r2SCAN ΔSCF on r2SCAN+rVV10 geometries run on HfO₂(001) (monoclinic, hydroxylated, bridging OH at 7.6 nm⁻²), As atom (bonded to 3 H, and to Hf of the surface) of intact adsorbed AsH3, at a coverage of 0.95/nm² (remark: its lab check passed, but had no case like this; its calibration, in a metal, may not carry over) finished: As 3d5/2 binding energy (referenced to the vacuum level of the adsorbate-free surface, calibrated to one measured line) = 48.15 eV
HSE06 ΔSCF on r2SCAN+rVV10 geometries run on clean GaN(101̄0) slab, surface N atom (bonded to 3 Ga, and to Si of the adsorbate; 0.1 Å above the adsorbate-free surface's top heavy atom) beside reacted SiH3(NiPr2) (split into C6H16NSi (on Ga and N) and H (on Ga)), at a coverage of 1.01/nm² (remark: its lab check passed, but had no case like this; other products may be lower) finished: N 1s binding energy (referenced to the vacuum level of the adsorbate-free surface, calibrated to one measured line) = 402.37 eV, ΔEB(N 1s) relative to the substrate line = 0.58 eV
RPBE//rev-vdW-DF2 run on dissociation of adsorbed Co(CO)₂ into adsorbed Co(CO) and CO on the Al/Co-terminated CoAl(110) surface already bearing 6.6 CO per nm², A = 0.91 nm² (remark: this method puts whole depositions too far uphill; the program warned about an electronic state; the layer rearranges into a higher form than its reference, and a lower one may exist) finished: surface reaction energy ΔE, each adsorbate in its own cell = -0.07 eV
DD-PBE0 on HSE06 geometries run on cubic GaAs, substitutional Be impurity at the Ga site adjacent to the As vacancy, charge +1, spin 1/2, about Cs symmetry, nucleus: Ga with 4 As at 2.45 to 2.48 Å, 4.04 Å from the atom with the most spin, mean of 2 alike (remark: this charge is never the stable one) finished: net spin within the atom's Voronoi cell = 0.016 electrons
r2SCAN+rVV10 run on WF6 adsorbed on α-cristobalite SiO2(101) with 4.9 NH2 per nm², coverage 0.61 per nm², intact (remark: the surface is metastable, as it has a lower form) finished: net QTAIM charge of the adsorbate = -0.29 e, adsorption-induced change in vacuum level, ΔE_vac = 0.97 eV
DD-PBE0 on HSE06 geometries run on alpha-Al2O3 in R-3c, interstitial Mo, charge +1, spin 1/2, about Ci symmetry, nucleus: O with 4 Al at 1.87 to 2.11 Å and 1 Mo at 2.14 Å, 2.14 Å from the atom with the most spin, mean of 2 alike finished: ¹⁷O Fermi contact term = -0.22 MHz, A_dip(¹⁷O) (A∥ = A_iso + 2A_dip) = -2.48 MHz, ¹⁷O NQCC = 1.71 MHz, net spin within the atom's Voronoi cell = 0.018 electrons
r2SCAN+rVV10//rev-vdW-DF2 run on CO-precovered Ru(0001) (9.8 CO per nm²) with adsorbed CH₃CH₂I, A = 1.02 nm² (remark: the same calculation in rev-vdW-DF2 missed its lab check on clean surfaces) finished: ΔE_ads (negative for stable adsorption) = -1.60 eV, E_ads − E_ads(clean surface), positive if weaker = 0.04 eV
r2SCAN with a full core hole run on In-Zn-O in the amorphous phase (In:Zn at. ratio 1:5), O atom (neighbours Zn at 1.95 Å (which has 4 O), Zn at 1.96 Å (4 O), Zn at 1.96 Å (4 O), Zn at 1.99 Å (4 O)), lower-energy rearrangement of defect-free quenched sample 1, with a broadening of 1 eV, photon energies calibrated to the peak measured for ZnO (remark: not checked against measurements; a learned potential made the glass) finished: absolute height of the 1st of 2 peaks in the oxygen K-edge absorption spectrum = 1.12 Mb, σ_peak (O K-edge, 2nd of 2 peaks) = 0.46 Mb
optB88-vdW//rev-vdW-DF2 run on HCOOH* → CHOH* + O* on Ir(111) at a MeCp precoverage of 1.9 nm⁻², A = 1.61 nm² (remark: the same calculation in rev-vdW-DF2 missed its lab check on clean surfaces' barriers; the clean surface's cell may differ in width) finished: change in transition-state energy from the clean surface, with both energies relative to the gas = -0.10 eV
DFT-r2SCAN run on hexagonal La₂O₃, substitutional N impurity at the O site adjacent to a substitutional Zr impurity at the La site, -2 charge state, on the 6-fold coordinated O site (O–La = 2.73 Å) finished: Bader atomic charge at a single O site (distance to defect centre: 3.6 Å) = -1.38 e, Bader atomic charge at a single La site (distance to defect centre: 4.1 Å) = 2.01 e, avg. Bader charge (2 La sites, 4.2 Å from defect center) = 2.08 e, Bader atomic charge at a single La site (distance to defect centre: 4.3 Å) = 2.05 e, avg. Bader charge (2 O sites, 4.3 Å from defect center) = -1.38 e, Bader atomic charge at a single La site (distance to defect centre: 4.9 Å) = 2.06 e
r2SCAN+rVV10 run on clean adatom-reconstructed Si(111)-2×2, reaction SiCl4(g) → SiCl3* + Cl* (dissociative adsorption; SiCl3 goes to the Si rest atom and Cl to the Si adatom) at an adatom and the nearest rest atom (bare Si and bare Si), simulation cell of area 1.54 nm² (remark: its k-points omit Γ, so the gap may be too wide) finished: highest occupied level of the slab relative to the vacuum level before the reaction = -5.12 eV, vacuum-aligned lowest empty level of the slab before the surface reaction = -4.34 eV
DFT-r2SCAN run on Ga-Zn-O in the amorphous phase (Ga:Zn at. ratio 1:2), O atom (bonded to 1 Ga and 3 Zn; 3.20 Å from the defect) at interstitial H (charge -1; as H on metal; nearest metals Zn at 1.6 Å, Zn at 1.7 Å, Ga at 2.7 Å, Zn at 3.0 Å and Ga at 3.5 Å) (remark: not checked against measurements; a learned potential made the glass; usually not the lowest form at this charge; includes a lasting rearrangement of the glass; without the cell's charged background, about 0.2 eV higher per unit of positive charge; with the core hole its sign may differ) finished: O 1s BE shift (initial state only) vs. mean O BE of the defect-free film = 0.44 eV, initial-state O 1s core-level shift (CLS) from the same atom's binding energy in the pristine structure = 0.01 eV
LC-ωPBE-D3(BJ)/SMD//B3LYP-D4 run on scission of the Si-N bond of Si(NHSiH₃)(OH)₂-NHSiH₃ (a Si3N4 model cluster) by HF₂⁻ in aqueous solution, explicit solvation by 3 further H2O, 1 mol dm⁻³ etchant, by an associative mechanism (remark: this method missed its lab check) finished: ΔG of the first intermediate (adduct) vs. separated reactants at 25 °C = 34.4 kJ mol⁻¹, G(TS2, 2 H transfers) − G(separated reactants) at 25 °C = 59.0 kJ mol⁻¹, free energy of intermediate 2 (an adduct) with respect to the isolated reactants at 25 °C = 8.6 kJ mol⁻¹, free energy of adduct intermediate IM3 with respect to the isolated reactants at 25 °C = 8.5 kJ mol⁻¹
ωB97M-V//ωB97X-D3(BJ) run on reactant complex of the gas-phase abstraction Al(CH3CH(CH3)O)(CH3)2 + F → Al(CH3CH(CH2)O)(CH3)2 + HF, in the doublet electronic state (remark: not checked against measurements) finished: 298 K enthalpy referenced to the isolated reactants = -340.6 kJ mol⁻¹
PBEsol ΔSCF on r2SCAN+rVV10 geometries run on ZrO₂(001) (monoclinic, hydroxylated, bridging OH at 7.5 nm⁻²), C atom (in C12H29N3Ta; bonded to 2 H, N and C; one of 4 alike) of the adsorbed product of the step O-H* + Ta(NtBu)(NEt2)3 → O-Ta(NtBu)(NEt2)2* + HNEt2, at a coverage of 0.93/nm² (remark: not checked against measurements; the product may have lower forms) finished: core-level C 1s binding-energy shift (relative to C bonded to 2 H, N and C in gaseous Ta(NtBu)(NEt2)3, a mean over 6 such atoms) = -0.63 eV
DFT-r2SCAN run on α-Ga₂O₃ (R-3c) doped with W on 1.56% of the Ga sites (6.5×10²⁰ cm⁻³), periodic array of neutral dopants, at the undoped r2SCAN lattice, site symmetry 3 (remark: not checked against measurements) finished: average distance from W to its nearest neighbors = 2.087 Å, shortest distance from W to an atom in its first coordination shell = 2.063 Å, largest distance from W to a nearest neighbor = 2.111 Å, displacement of the W atom from its ideal lattice site = 0.05 Å, total moment μ_tot per dopant = 2.93 μ_B, mean undoped-host bond length at the substitution site = 1.999 Å